formula; system; theory; remark; result
amorphous Ga-Zn oxide (Ga:Zn = 2:1); "O atom (bonded to 3 Ga; 3.07 Å from the defect) at an O vacancy (charge +2; the missing O was bonded to 2 Ga and 1 Zn; nearest metals Zn at 2.2 Å, Ga at 2.7 Å, Ga at 3.3 Å, Ga at 3.5 Å and Zn at 3.5 Å)"; HSE06 on r2SCAN geometries; "such values missed their lab check; a learned potential made the glass"; ¹⁷O QCC (C_Q) 5.16 MHz
c-In2O3; Ti atom occupying an In lattice site next to an In vacancy, on the In site with 6 O neighbours at a mean 2.18 Å and the In site with 6 O neighbours at a mean 2.19 Å, net spin 2 μB at charge +2 and 1 μB at charge +1; DFT-HSE06; "the same atoms are lower as another defect; the host also self-traps holes; such energies were too low in their lab check"; vertical hole photoionization energy of the defect in charge state +2 1.63 eV
SiH3N(C(CH3)(NCH3))(CH3)(ads) → SiH2N(C(CH3)(NCH3))(CH3)(ads) + H(ads) on ScSi(010) with Sc/Si termination (axes c < a < b); -; harmonic transition-state theory on r2SCAN+rVV10//rev-vdW-DF2; "the same calculation in rev-vdW-DF2 missed its lab check on barriers; it probably has a faster way to split"; "base-10 logarithm of the forward reaction rate constant in s⁻¹ at 200 °C 10.0; base-10 logarithm of the forward reaction rate constant in s⁻¹ at 300 °C 10.6; base-10 logarithm of the forward reaction rate constant in s⁻¹ at 400 °C 11.1; log10 k_b (s⁻¹ per site, unit coverages) at 300 °C 8.1; log10 of the probability of reaction per surface impingement from the gas at 300 °C 0.0"
a CuInP2S6-type monolayer of CuYP2Se6; relaxed from a polar start, dipole pointing up; DFT-PBEsol; "not checked against measurements; another form is lower than the polar one"; "E_v vs. top-surface vacuum level -5.524 eV; conduction-band minimum (CBM) measured from the upper-surface vacuum level -4.239 eV"